Simulation summary

(110) intermetallic SrMg$_4$ surface (I4/m), 20.3 Å film by HSE → work function 3.73 eV
V2W (P-3m1), (10-10) surface, 3.7 Å film by GGA-PBEsol → work function 4.33 eV
(100) intermetallic MgHfZn surface (P4/nmm), 6.4 Å film by BEEF-vdW → work function 3.77 eV
WOF3, sheet by GGA-PBEsol → work function 5.57 eV
Y$_2$RhAl$_4$Ge$_2$ (yttrium rhodium aluminum germanide) (I4/mmm), (101) surface, 8.1 Å film by HISS → work function 4.03 eV
BaAgZn2 (R3m), (11-20) surface, 6.7 Å film by HSE → work function 2.36 eV
SrAgZn2In (Imm2), (100) surface, 8.6 Å film by HSE → work function 3.33 eV
VMo, (001) film, about 12 Å thick ({100} on the underlying cubic axes), with Cr for the outermost Mo by DFT-LDA → work function 4.14 eV
TaCoCuAl (F-43m), (110) surface, 10.5 Å film by optB86b-vdW → work function 4.83 eV
(10$\bar{1}$0) intermetallic MoNi$_3$ surface (P6$_3$/mmc), 4.3 Å film by HSE → work function 4.86 eV
Sb$_4$S$_2$SeTe$_3$ (Cm), 2D sheet, 3 layers by r2SCAN+rVV10 (remark: doubtful) → work function 6.03 eV
(100) Cr$_2$Sc$_2$CSi$_2$ surface (C2/m), 12.7 Å film by GGA-PBEsol → work function 3.66 eV